First-principles data

Crystal & Space group & System & Functional & Remark & Electron affinity χ [eV] & experiment \\
\hline
BaAg2S2(0001) surface & No. 164 & Ag termination above S, from the bulk band edges & DFT-r2SCAN & - & 3.78 & - \\
antifluorite lithium selenide(331) surface & - & Li termination above Se, from the bulk band edges & DFT-r2SCAN & - & 1.82 & - \\
anti-Ruddlesden-Popper Ba4Sb2O(101) surface & - & a half layer of BaO termination above Ba, from the bulk band edges & DFT-HSE06 & - & 1.31 & - \\
hexagonal chromium disilicide(10-10) surface & - & a half layer of Cr termination above 2 Si, from the bulk band edges & DFT-r2SCAN & - & 3.47 & - \\
SrRh2F11 & I4/mcm & (110) surface, ending in 4 F over Rh2F4, from the bulk band edges & DFT-r2SCAN & - & 8.83 & - \\
α'-Sr2SiO4 & Pnma & (100) surface, ending in half a plane of Sr2O2 over Sr, O, 2 O, Si, Si, 2 O, O, Sr and Sr2O2, from the bulk band edges & DFT-HSE06 & - & -1.10 & - \\
ordered Cd0.5Zn0.5Se(100) surface & No. 115 & CdSe termination above ZnSe, from the bulk band edges & DFT-HSE06 & - & 4.29 & - \\
BaCaVO(PO4)2(100) surface & No. 14 & a half layer of O termination above a half layer of O and O, from the bulk band edges & DFT-HSE06 & - & 4.15 & - \\
ScNbCo2Bi2 & Pmn21 & (010) surface, ending in ScBi over Co, from the bulk band edges & DFT-HSE06 & - & 2.98 & - \\
Al7S10(11-20) surface & No. 155 & 2 S termination above 2 Al, from the bulk band edges & DFT-r2SCAN & - & 3.84 & - \\
Sr4(CN2)N2(100) surface & No. 62 & Sr termination above N, N and Sr, from the bulk band edges & DFT-HSE06 & The ionisation energy lies outside the usual range, so it may be wrong & -0.18 & - \\
In2Nb3F9 & C2/m & (110) surface, ending in InF over F, from the bulk band edges & DFT-HSE06 & - & 2.57 & - \\
Mg3Te2Se(101) surface & No. 9 & Mg termination above MgTe2Se, from the bulk band edges & DFT-HSE06 & - & 3.18 & - \\
double perovskite La2NiRuO6(001) surface & - & 2 O termination above NiRu, from the bulk band edges & DFT-r2SCAN & - & 4.56 & - \\
Ca3Cu2Zn2P4 & P-3m1 & (10-11) surface, ending in Ca (out of CaP) over Cu, P (out of CaP) and P, from the bulk band edges & DFT-r2SCAN & - & 2.11 & - \\
Tm2MgSe4(100) surface & No. 227 & a half layer of Mg termination above Tm2Se4, from the bulk band edges & r2SCAN+rVV10 & 4f levels left out & 3.86 & - \\
Al4SbAs3 & P-43m & (110) surface, ending in Al2SbAs over Al2As2, from the bulk band edges & r2SCAN+rVV10 & - & 4.40 & - \\
2H-silicon carbide(11-20) surface & No. 186 & SiC termination above SiC, from the bulk band edges & DFT-r2SCAN & - & 3.23 & SiC (4H, P63mc): electron affinity = 3.2 eV \\
SrZnO2 & Pnma & (101) surface, ending in Zn over Sr and O, from the bulk band edges & DFT-HSE06 & - & 1.24 & - \\
α-Zr2N2S(01-11) surface & - & N termination above Zr, from the bulk band edges & DFT-r2SCAN & - & 4.22 & - \\
stannite-type CuZn2InSe4(110) surface & - & Se termination above 2 Zn, from the bulk band edges & DFT-HSE06 & - & 4.48 & - \\
BaZnS2(101) surface & No. 62 & Ba termination above Zn, from the bulk band edges & DFT-HSE06 & - & 2.43 & - \\
Ca2Mg5Si8O22F2(100) surface & No. 12 & 2 O termination above 5 O, 4 Si and 4 O, from the bulk band edges & DFT-HSE06 & - & 3.29 & - \\
K2CdSb(SH)S3(011) surface & No. 2 & K termination above SH and S, from the bulk band edges & r2SCAN+rVV10 & - & 1.45 & - \\
Eu4OBr6 & P63mc & (10-10) surface, ending in Br over 2 Br, from the bulk band edges & DFT-HSE06 & - & 1.96 & - \\
Ti2Pt2AlSb(101) surface & No. 122 & a half layer of Pt termination above TiSb, from the bulk band edges & DFT-r2SCAN & - & 3.64 & - \\
Pt3V2S8(110) surface & No. 55 & Pt termination above S, S and V, from the bulk band edges & DFT-HSE06 & - & 4.75 & - \\
SrLaO2(O2) & No. 8 & (100) surface plane, O termination above O, O and La, from the bulk band edges & DFT-HSE06 & - & 5.48 & - \\
Cs2Ni(NO3)4(01-1) surface & No. 2 & O termination above O and 2 Cs, from the bulk band edges & r2SCAN+U & - & 2.48 & - \\
alumotantite (aluminum tantalate) & - & (010) surface plane, 2 O termination above Al, from the bulk band edges & DFT-r2SCAN & - & 3.24 & - \\
NaPb2IO6(10-1) surface & No. 14 & O termination above O and O, from the bulk band edges & DFT-r2SCAN & - & 2.55 & - \\
Rb6HgSe4(10-10) surface & No. 186 & 2 Rb termination above Se, from the bulk band edges & DFT-HSE06 & - & 1.57 & - \\